transition-state theory with Eckart tunneling on r²SCAN-D4//ωB97X-D3(BJ) gives the protolytic elimination of HCl from SnH3Cl + H2 to form SnH4 in the gas phase (remark: the same calculation in ωB97M-V missed its lab check on rates) a log10 k at 100 °C (high-pressure limit, k in cm³ molecule⁻¹ s⁻¹) of -35.9, a log10 k at 200 °C (high-pressure limit, k in cm³ molecule⁻¹ s⁻¹) of -30.7, a log10 k at 300 °C (high-pressure limit, k in cm³ molecule⁻¹ s⁻¹) of -27.3 and a log10 k at 400 °C (high-pressure limit, k in cm³ molecule⁻¹ s⁻¹) of -24.9. DFT (PBEsol) predicts that Pd at the coincidence interface of Cu(111) with Ti(0001) (one solute atom per 0.66 nm², matched at 4:3 surface cells, rotated by 30°, Ti strained by -0.6% and -0.6%) (remark: the same calculation in r2SCAN missed its lab check; an idealized interface, with no sites tried inside the Ti; the conductor would break within itself first) has a solute-induced change in the work of separation per solute atom in the Rice-Wang model, solute on the Ti side after fracture (negative = embrittling) of -0.31 eV. rev-vdW-DF2 gives the reaction N2H4* → NH2NH* + H* on Ir(211) precovered with 1.8 CH2CHCH2 per nm² (1.09 nm² cell) (remark: this method missed its lab check on clean surfaces' barriers; any barrier to entering the layer is left out) a transition-state energy relative to the gas-phase reactant of -1.03 eV. r²SCAN+rVV10 predicts that a short-circuited CoSi2(001)/Hf0.5Zr0.5O2(001)/CoSi2(001) capacitor with a ferroelectric Pca2_1 film and Si-terminated electrodes (8 cation planes thick, ordered alloy, fluorite-type CoSi2 strained to fit the film, abrupt single-domain model, polarization counted from cubic fluorite, with 1/2 F added for each outermost cation at its top interface, polarized away from the top interface, at the interface that the polarization points away from) (remark: not checked against measurements; the electrode is strained by up to 5.1%; an electrode reconstructed) has a Δz_max of the film's O beyond its outermost cations of 1.31 angstrom. DFT (r2SCAN) gives monoclinic Ni3Sn4 (C2/m, #12) (Ni3Sn4-type structure, axes b < c < a, β = 105°, in shear on (010) along [001], other stresses relaxed) a τ_true(γ = 1.4%) of 0.84 GPa, a τ_true(γ = 3.5%) of 2.07 GPa, a τ_true(γ = 7%) of 4.00 GPa, a τ_true(γ = 10.5%) of 5.73 GPa, a τ_true(γ = 14%) of 7.09 GPa and a τ_true(γ = 17.5%) of 7.91 GPa. r²SCAN+rVV10 predicts that a strontium-on-molybdenum substitution in rhombohedral MoS2 (remark: this charge state isn't settled) has a nearest-neighbor Sr-S distance (charge state 0) of 2.68 angstrom, a displacement of Sr from the lattice site in charge state 0 of 0.14 angstrom, a nearest-neighbor Sr-S distance (charge state -3) of 2.67 angstrom and a displacement of Sr from the lattice site in charge state -3 of 0.01 angstrom. r²SCAN on HSE06 geometries predicts that a tantalum-on-hafnium substitution paired with hydrogen at an interstitial site in ferroelectric orthorhombic HfO2 (charge -1, spin 1/2, about C1 symmetry, nucleus: Hf with 7 O at 2.04 to 2.25 Å, 3.4 Å from the atom with the most spin) (remark: the electron may be partly the host's own) has an integrated spin magnetization in the atom's Voronoi volume of 0.009 electrons. hybrid DFT (HSE06) gives Al on Zn's site next to P on Te's site in ZnTe (F-43m) (in its lowest form at each charge) (remark: not checked against measurements) a lowest principal value of the force dipole tensor at defect charge q = 0 (positive when it dilates the crystal) of -6.1 eV, an intermediate eigenvalue of the elastic dipole tensor in charge state 0 (positive for lattice expansion) of -5.5 eV and a maximum eigenvalue of the elastic dipole tensor P_ij for q = 0 (positive = expansive) of -5.5 eV. hybrid DFT (HSE06) gives nitrogen substituting for oxygen near the interface of amorphous Al2O3 on amorphous InGaZn4O7 (2.2 Å into the amorphous InGaZn4O7 from interface 1, at a site bonded to 4 Zn) (remark: one site in one model; this method missed its lab check) a one third of the trace of the 14N hyperfine tensor A, atom with the most spin, charge state 0 of 25.9 MHz. LAK on r²SCAN geometries gives an O atom (bonded to 3 In and 1 Ga; 3.12 Å from the defect) at an O vacancy holding one H (charge -1; as H on metal; the missing O was bonded to 2 In and 1 Ga; nearest metals Ga at 1.9 Å, In at 2.1 Å, In at 2.3 Å, In at 3.2 Å and Ga at 3.3 Å) in amorphous ternary oxide containing indium and gallium in a mole ratio of 2 to 1 (remark: such values missed their lab check; a learned potential made the glass; metals trap two of the electrons, and in HSE06 such forms are almost never as stable as charge +1; the sign means little, as η is near 1) a ¹⁷O C_Q of 1.79 MHz. HSE06 on r²SCAN geometries gives an O atom (bonded to 2 Ga; to 1 In and 2 Ga without the defect; 3.69 Å from the defect) at interstitial H (charge -1; as a hydroxyl; nearest metals Ga at 2.3 Å, In at 2.5 Å, Ga at 2.5 Å, In at 2.6 Å and In at 2.9 Å) in amorphous In-Ga-Zn oxide (In:Ga:Zn = 3:2:1) (remark: such values missed their lab check; a learned potential made the glass; metals trap two of the electrons, and in HSE06 such forms are almost never as stable as charge +1; includes a lasting rearrangement of the glass) a ¹⁷O C_Q of -4.96 MHz. PBEsol ΔSCF on r²SCAN geometries predicts that Cl on O's site next to a vacancy of Cu in Cu2O (Pn-3m) (charge 0, atom: Cu with 1 O at 1.85 Å and 1 Cl at 2.15 Å, 2.1 Å from the defect) (remark: such values missed their lab check, which had only other elements) has a Cu 2p core-level shift (CLS) referenced to the ideal bulk crystal of 0.44 eV. DFT (r2SCAN) predicts that Zn on Zr's site in amorphous Cu50Zr50 (mean over sites) (remark: not checked against measurements; a learned potential made the glass; only 1 site gave a value) has a substitutional energy with respect to bulk zinc and bulk zirconium of 0.10 eV. r²SCAN with HSE06 band edges predicts that a tungsten-on-silicon substitution in hafnon (HfSiO4) (remark: spin-orbit coupling matters here, and is left out; less sure for a partly filled d or f shell; the host's gap may be too narrow) has a (+2/+1) level relative to the valence band maximum of 3.38 eV, a (+2/+1) level's depth below the conduction band minimum of 3.86 eV, a (+1/0) level relative to the valence band maximum of 4.35 eV, a (+1/0) level's depth below the conduction band minimum of 2.90 eV, a (0/-1) level relative to the valence band maximum of 5.53 eV and a (0/-1) level's depth below the conduction band minimum of 1.71 eV. ωB97M-V/SMD//B3LYP-D4 predicts that TS2 for the aqueous H2O2 oxidation of the In-P bond in the In(OH)2(H2O)-PH2 cluster model of InP (1 further explicit water, etchant at 1 mol/L, multistep oxidation; at this point: In-O forms) has an In-P Wiberg bond order (bond to the leaving group) of 0.72, an IAO charge on the central In atom of 1.38 e, an IAO charge on the leaving P of 0.89 e and an In-O Wiberg bond order (forming bond) of 0.10. optB88-vdW on rev-vdW-DF2 geometries predicts that an ordered monolayer of the sulfonic acid C10H5F17O3S (R-SO3H → RSO3* + H*, R = 1H,1H,2H,2H-perfluorodecyl, H* on a surface anion) on bare β-Ga2O3(010) (2.91 molecules per nm², 2 per cell) (remark: not checked against measurements; the uncoated surface has a lower, rebuilt form) has an energy of reaction per attached molecule starting from the unfunctionalised substrate and the gas (negative if downhill) of -4.07 eV. hybrid DFT (HSE06) predicts that Ce on Zn's site in ZnInGaO4 (R3m) (ordered model, charge +2) (remark: its small supercell probably lowers the symmetry) has an interatomic distance r(Ce–O) to the 5th closest O atom of 2.44 angstrom and a bond-stretching force constant k between Ce and its 5th closest O atom of 2.4 eV/Å². r²SCAN + one-dimensional multiphonon theory with HSE06 coupling predicts that an antimony-on-aluminum substitution in rhombohedral LaAlO3 (net spin 1 μB at charge +1 and 0 μB at charge 0) (remark: one charge is never the lowest (negative U); such values missed their lab check badly, and real capture can be far faster) has a direct non-radiative multiphonon capture cross-section for holes at 300 K, defect initially in charge state 0 of 1.6e-22 cm². RPBE-D3(0) on r²SCAN+rVV10 geometries gives an individual Cl atom on a defect-free, free-standing trigonal prismatic (1H) WSe2 monolayer (remark: r2SCAN+rVV10 missed the one such barrier measured; bonds of the sheet break open; new bonds form within the sheet; partly strain, at r2SCAN+rVV10's lattice constant) an E(TS) − E(sheet) − E(free atom) for passage through the sheet of 5.96 eV and a transition-state energy for passing through the sheet, relative to ½ Cl2 of 7.26 eV. G0W0@ωB97X-D3(BJ)//ωB97X-D3(BJ) predicts that gaseous GeHBr (name: bromogermylene) has an electron binding energy of occupied level 1, numbered downward from the highest with degenerate levels taken together of 9.5 eV, an electron binding energy of occupied level 2, numbered downward from the highest with degenerate levels taken together of 11.1 eV, an electron binding energy of occupied level 3, numbered downward from the highest with degenerate levels taken together of 12.3 eV and an electron binding energy of occupied level 4, numbered downward from the highest with degenerate levels taken together of 17.2 eV. RPBE on r²SCAN+rVV10 geometries gives a shorted capacitor of polar (Pca21) ZrO2 (001) between Mo(110) electrodes (8 cation planes thick, bcc Mo strained to fit the film, abrupt single-domain model, polarization counted from cubic fluorite, with 1/2 O removed and 1/2 N added for each outermost cation at its top interface) (remark: not checked against measurements) a difference in electron barrier height averaged over both contacts (upward minus downward polarisation) of -0.31 eV and an up-polarity energy with respect to down polarity of 0.03 J m-2. HSE06 on r²SCAN geometries gives an O atom (bonded to 2 Ga and 1 Zn; 3.83 Å from the defect) at an O vacancy with one H 3.9 Å away (charge -1; as H on metal; the missing O was bonded to 1 Ga and 3 Zn; the metals nearest to the vacant site are Ga at 1.6 Å, Zn at 1.6 Å, Ga at 2.0 Å, Ga at 3.2 Å and Ga at 3.3 Å) in amorphous In-Ga-Zn oxide (In:Ga:Zn = 1:3:2) (remark: such values missed their lab check; a learned potential made the glass; it may ionize in a larger cell; metals trap two of the electrons, and in HSE06 such forms are almost never as stable as charge +1) a ¹⁷O C_Q of 5.05 MHz. TASK predicts that N on O's site near the interface of amorphous SiO2 on amorphous InGaZnO4 (3.0 Å into the amorphous InGaZnO4 from interface 1, at a site bonded to 1 Ga + 1 In + 2 Zn) (remark: one site in one model; a metastable level in HSE06; the glass itself may hold the carrier; includes a wider rearrangement of the stack; not converged with the cell's size; its depth differs with its charge; the same calculation in HSE06 missed its lab check) has a +2/+1 trap level above the valence band edge of amorphous InGaZnO4 of 0.44 eV. harmonic transition-state theory on rev-vdW-DF2 gives the step 1,3-cyclohexadiene* → cyclo[CH2CHCHCHCHCH]* + H* on Ru(0001) bearing a precoverage of 4.9 C2H5 per nm² (1.02 nm² cell, chd: 1,3-cyclohexadiene) (remark: this method missed its lab check on clean surfaces' barriers; the layer has a lower arrangement that the search missed; the layer rearranges into a higher form than its reference, and a lower one may exist; the search may have missed a lower arrangement of the layer; may be too fast, as any rise to the separated fragments isn't counted) a 200 °C forward rate constant, log10(k/s⁻¹) of 11.4, a 300 °C forward rate constant, log10(k/s⁻¹) of 11.7 and a 400 °C forward rate constant, log10(k/s⁻¹) of 12.0.